Simulation summary

At the HSE06@PBE level, the beta-Li2SO4 (100) surface (8.1 Å film) shows an ionization energy of 8.47 eV.
According to GGA-PBE, ordered Cs0.25Rb0.75Au [P4/mmm] has a bulk modulus of 11 GPa.
At the PBE+D3(BJ) level, a nanosheet of W2MoS6 [Cm] (1 layer) shows an ionization energy of 5.73 eV.
According to HSE, a nanosheet of Hf3Se5S has a calculated band gap of 1.43 eV.
At the DFT-LDA level, a nanosheet of 2H-VTe2 (2 layers) shows a magnetic moment of 0.29 μB per atom.
At the GGA-PBE level, the tetragonal perovskite SrHfO3 (100) surface (11.6 Å film) shows an electron affinity of 2.19 eV.
At the GGA-PBEsol level, Al substituting for Si (site 2 of 4) in SiSn [P3m1] (6.25% Al) shows a lattice constant a of 4.198 Å, a lattice constant c of 14.08 Å, a mean distance from the doped site to its 4 nearest neighbours of 2.553 Å and a change in volume per atom of 0.696 %.
According to PBEsol+D3, a neutral vacancy on the indium sublattice in In2AlPAs2 [Cm] (30-atom cell) has a net spin moment of the cell of 0.936 μB and a largest spin moment on one atom of 0.334 μB.
At the r²SCAN level, the (110) surface of SiCO4 [C2221] (4.5 Å film) shows an electron affinity of 1.86 eV.
According to GGA-PBE, KAgAlF5 [Pmmm] (remark: doubtful: it includes the strain energy of another functional's geometry) has an energy of mixing from K2AlF5 and Ag2AlF5 in the P4/mmm structure of -1.023 meV/atom.
At the PBE+D3(BJ) level, a nanosheet of Nb2W3S5Se5 [Cm] (2 layers) (remark: doubtful) shows a density of states at the Fermi level of 0.309 states/eV per atom.
According to MACE-MPA-0 (machine-learned potential), the Fe3Sn (0001) surface [P6_3/mmc] (6.4 Å film) has a surface energy of 1.38 J/m².
According to GGA-PBEsol, Ag2PdSn [Pmmn] has a density of states within about 0.2 eV of the Fermi level of 0.356 states/eV per atom.
According to PET-OMat-S (machine-learned potential), Cd2Zn5STe6 [R3m] has a shear modulus (Hill average) of 17.44 GPa, a Young's modulus (Hill average) of 45.69 GPa, an elastic constant C11 of 63.76 GPa, an elastic constant C12 of 28.10 GPa, an elastic constant C13 of 24.14 GPa and an elastic constant C33 of 81.93 GPa.
According to GGA-PBEsol, the Ag2CuIn (100) surface [I-4m2] (4.0 Å film) has a mean distance to the nearest neighbour of 2.692 Å, a distance between the film's outermost nuclei of 2.325 Å and a shortest distance between two atoms of 2.652 Å.
At the DFT-LDA level, a neutral Cr vacancy (7-fold site) in Cr2Te3 [R-3] (30-atom cell) shows a mean outward shift of the defect site's first shell of neighbours of -0.047 Å and a largest shift of a host atom of 0.110 Å.